Within MACE-MPA-0 (machine-learned potential), ZnCdS2 [P-4m2] ((001) biaxial strain, ε = +2.25%) is found to have an atomic volume of 23.4 Å3/atom. Within MACE-MPA-0 (machine-learned potential), GeTi5C5Sn [Cm] is found to have an atomic volume of 11.8 Å3/atom.